## RbKPtS2 (Imm2)
r2SCAN+rVV10 results
magnitude of the K quadrupole coupling constant: 1.87 MHz
highest ν_NQR(K): 1.07 MHz
sulfur electric field gradient (Vzz): -10.6 ×10²¹ V/m²
S quadrupolar asymmetry parameter ηQ: 0.60
magnitude of the S quadrupole coupling constant: 17.8 MHz
highest ν_NQR(S): 9.42 MHz

## BNaO4Zn2 (I-42m)
r2SCAN results
magnitude of the Zn quadrupole coupling constant: 16.6 MHz
highest ν_NQR(Zn): 4.98 MHz
boron electric field gradient (Vzz): 0.014 ×10²¹ V/m²
B quadrupolar asymmetry parameter ηQ: 0.00
magnitude of the B quadrupole coupling constant: 0.014 MHz
highest ν_NQR(B): 0.007 MHz

## Ba4LuO12Re2 (R-3m)
r2SCAN results
magnitude of the Re quadrupole coupling constant: 100 MHz
highest ν_NQR(Re): 30.0 MHz

## CaCu8Sb4 (I4/m)
r2SCAN results
magnitude of the Sb quadrupole coupling constant: 74.4 MHz
highest ν_NQR(Sb): 22.2 MHz

## Ca3CuGa3Si2 (P-62m)
r2SCAN results
magnitude of the Cu quadrupole coupling constant: 4.51 MHz
highest ν_NQR(Cu): 2.25 MHz
gallium electric field gradient (Vzz): -4.52 ×10²¹ V/m²
Ga quadrupolar asymmetry parameter ηQ: 0.15
magnitude of the Ga quadrupole coupling constant: 18.7 MHz
highest ν_NQR(Ga): 9.37 MHz

## BiAsO4 (Pmn21)
r2SCAN results
magnitude of the As quadrupole coupling constant: 40.6 MHz
highest ν_NQR(As): 21.5 MHz

## SrZnPBr (R-3m)
r2SCAN+rVV10 results
magnitude of the Br quadrupole coupling constant: 18.3 MHz
highest ν_NQR(Br): 9.17 MHz

## BrCl2Cu2Rb (P21/m)
r2SCAN+rVV10 results
magnitude of the Cu quadrupole coupling constant: 16.1 MHz
highest ν_NQR(Cu): 8.98 MHz
bromine electric field gradient (Vzz): 17.4 ×10²¹ V/m²
Br quadrupolar asymmetry parameter ηQ: 0.37
magnitude of the Br quadrupole coupling constant: 130 MHz
highest ν_NQR(Br): 66.5 MHz

## Sc2ZrAs2 (P4/mbm)
r2SCAN results
magnitude of the Zr quadrupole coupling constant: 16.3 MHz
highest ν_NQR(Zr): 4.89 MHz
arsenic electric field gradient (Vzz): 4.60 ×10²¹ V/m²
As quadrupolar asymmetry parameter ηQ: 0.64
magnitude of the As quadrupole coupling constant: 34.6 MHz
highest ν_NQR(As): 18.4 MHz

## CCuNa2O7P (P21/m)
r2SCAN results
magnitude of the Cu quadrupole coupling constant: 22.4 MHz
highest ν_NQR(Cu): 11.6 MHz
carbon electric field gradient (Vzz): 2.93 ×10²¹ V/m²
C quadrupolar asymmetry parameter ηQ: 0.34
phosphorus electric field gradient (Vzz): 0.49 ×10²¹ V/m²
P quadrupolar asymmetry parameter ηQ: 0.12

## BaMgSe2 (Cmcm)
r2SCAN+rVV10 results
magnitude of the Mg quadrupole coupling constant: 3.61 MHz
highest ν_NQR(Mg): 1.05 MHz

## Ba3Mn2O9Ti (P63/mmc)
r2SCAN+U results
magnitude of the Ti quadrupole coupling constant: 6.11 MHz
highest ν_NQR(Ti): 1.31 MHz

## GdLaSi3Zn6 (P-6)
r2SCAN results
magnitude of the Gd quadrupole coupling constant: 107 MHz
highest ν_NQR(Gd): 53.7 MHz
silicon electric field gradient (Vzz): 1.09 ×10²¹ V/m²
Si quadrupolar asymmetry parameter ηQ: 0.44

## AtH2La (Pmmn)
r2SCAN results
magnitude of the H quadrupole coupling constant: 0.023 MHz
highest ν_NQR(H): 0.019 MHz
astatine electric field gradient (Vzz): 32.7 ×10²¹ V/m²
At quadrupolar asymmetry parameter ηQ: 0.04

## In2KO2Rb (Cm)
r2SCAN results
magnitude of the K quadrupole coupling constant: 2.33 MHz
highest ν_NQR(K): 1.18 MHz

## Ba2Pd6InAl (C2/m)
r2SCAN results
magnitude of the In quadrupole coupling constant: 433 MHz
highest ν_NQR(In): 72.0 MHz
aluminum electric field gradient (Vzz): -4.31 ×10²¹ V/m²
Al quadrupolar asymmetry parameter ηQ: 0.05
magnitude of the Al quadrupole coupling constant: 15.3 MHz
highest ν_NQR(Al): 4.58 MHz

## Br4Cl2ReTl2 (C2/m)
r2SCAN+rVV10 results
magnitude of the Cl quadrupole coupling constant: 26.0 MHz
highest ν_NQR(Cl): 13.0 MHz

## LiMgO4V (Cmcm)
r2SCAN results
magnitude of the Mg quadrupole coupling constant: 2.24 MHz
highest ν_NQR(Mg): 0.646 MHz
vanadium electric field gradient (Vzz): 1.41 ×10²¹ V/m²
V quadrupolar asymmetry parameter ηQ: 0.15
magnitude of the V quadrupole coupling constant: 1.78 MHz
highest ν_NQR(V): 0.380 MHz

## F6GaRbSr (P312)
r2SCAN results
magnitude of the Sr quadrupole coupling constant: 70.4 MHz
highest ν_NQR(Sr): 11.7 MHz
gallium electric field gradient (Vzz): 0.58 ×10²¹ V/m²
Ga quadrupolar asymmetry parameter ηQ: 0.00
magnitude of the Ga quadrupole coupling constant: 2.41 MHz
highest ν_NQR(Ga): 1.21 MHz

## Bi2Cl6F3Rb3 (P-3m1)
r2SCAN+rVV10 results
magnitude of the Cl quadrupole coupling constant: 19.1 MHz
highest ν_NQR(Cl): 9.54 MHz
fluorine electric field gradient (Vzz): 6.54 ×10²¹ V/m²
F quadrupolar asymmetry parameter ηQ: 0.07

## LiGdP4O12 (C2/c)
r2SCAN results
magnitude of the Gd quadrupole coupling constant: 194 MHz
highest ν_NQR(Gd): 107 MHz

## Ag4MgO6 (R-3m)
r2SCAN results
magnitude of the O quadrupole coupling constant: 7.51 MHz
highest ν_NQR(O): 2.13 MHz

## C9H18Cl2N6OS (P-1)
r2SCAN+rVV10 results
magnitude of the S quadrupole coupling constant: 33.6 MHz
highest ν_NQR(S): 19.3 MHz

## TaV2Rh (P42/mmc)
r2SCAN results
magnitude of the V quadrupole coupling constant: 2.57 MHz
highest ν_NQR(V): 0.544 MHz
rhodium electric field gradient (Vzz): -2.63 ×10²¹ V/m²
Rh quadrupolar asymmetry parameter ηQ: 0.09

## CsRu(SO4)2 (R-3)
r2SCAN results
magnitude of the Ru quadrupole coupling constant: 196 MHz
highest ν_NQR(Ru): 58.9 MHz
sulfur electric field gradient (Vzz): -2.81 ×10²¹ V/m²
S quadrupolar asymmetry parameter ηQ: 0.00
magnitude of the S quadrupole coupling constant: 4.72 MHz
highest ν_NQR(S): 2.36 MHz

## LaCo2Al2B (P4/mmm)
r2SCAN results
magnitude of the Co quadrupole coupling constant: 31.0 MHz
highest ν_NQR(Co): 6.54 MHz
aluminum electric field gradient (Vzz): -0.09 ×10²¹ V/m²
Al quadrupolar asymmetry parameter ηQ: 0.00
magnitude of the Al quadrupole coupling constant: 0.334 MHz
highest ν_NQR(Al): 0.100 MHz

## BaSe3SrZn (Pnma)
r2SCAN+rVV10 results
magnitude of the Sr quadrupole coupling constant: 14.5 MHz
highest ν_NQR(Sr): 2.31 MHz
zinc electric field gradient (Vzz): -1.78 ×10²¹ V/m²
Zn quadrupolar asymmetry parameter ηQ: 0.31
magnitude of the Zn quadrupole coupling constant: 5.26 MHz
highest ν_NQR(Zn): 1.55 MHz

## TiFe14Ga (Cmmm)
r2SCAN results
magnitude of the Ga quadrupole coupling constant: 7.12 MHz
highest ν_NQR(Ga): 3.84 MHz

## TaNb2In (P4/mmm)
r2SCAN results
magnitude of the Nb quadrupole coupling constant: 11.6 MHz
highest ν_NQR(Nb): 1.93 MHz
indium electric field gradient (Vzz): -4.53 ×10²¹ V/m²
In quadrupolar asymmetry parameter ηQ: 0.00
magnitude of the In quadrupole coupling constant: 84.5 MHz
highest ν_NQR(In): 14.1 MHz

## Ba2Cu2Ga (R-3m)
r2SCAN+rVV10 results
magnitude of the Cu quadrupole coupling constant: 35.6 MHz
highest ν_NQR(Cu): 17.8 MHz
gallium electric field gradient (Vzz): 6.48 ×10²¹ V/m²
Ga quadrupolar asymmetry parameter ηQ: 0.00
magnitude of the Ga quadrupole coupling constant: 26.8 MHz
highest ν_NQR(Ga): 13.4 MHz

## GeRh3Y2 (P63/mmc)
r2SCAN results
magnitude of the Ge quadrupole coupling constant: 22.1 MHz
highest ν_NQR(Ge): 3.68 MHz

## MoTi (Imma)
r2SCAN results
magnitude of the Mo quadrupole coupling constant: 1.75 MHz
highest ν_NQR(Mo): 0.522 MHz